crystal; symmetry; functional; result
Ni8SiP2; Immm; r²SCAN+rVV10; "interfacial adhesion work W_adh with Mg(0001) at the r²SCAN+rVV10 level 2.91 J/m^2; adhesion-to-cohesion ratio for contact with magnesium (0001) at the r²SCAN-rVV10 level 2.052"
Zr6N; P-31m; r²SCAN+rVV10; interfacial adhesion work W_adh with Mg(0001) at the r²SCAN+rVV10 level 2.64 J/m^2
Dy3Pd2Hg3; P-62m; r²SCAN+rVV10; "interfacial adhesion work W_adh with Mg(0001) at the r²SCAN+rVV10 level 1.80 J/m^2; adhesion-to-cohesion ratio for contact with magnesium (0001) at the r²SCAN-rVV10 level 1.272"
Zr3N; R-3c; r²SCAN+rVV10; interfacial adhesion work W_adh with Mg(0001) at the r²SCAN+rVV10 level 2.66 J/m^2